Computed values

InHf8 in I4/mmm by MACE-MPA-0 (machine-learned potential) (remark: without LO-TO splitting) → ω_max(Γ) 125 cm-1
Cd5Mg2S5Se2 in Cm by PET-OMat-S (machine-learned potential) (remark: without LO-TO splitting) → ω_max(Γ) 329 cm-1
TaZr4C5 in I4/m by PBEsol (remark: without LO-TO splitting) → ω_max(Γ) 620 cm-1
NiCu6Al in P4/mmm by MACE-MPA-0 (machine-learned potential) (remark: without LO-TO splitting) → ω_max(Γ) 282 cm-1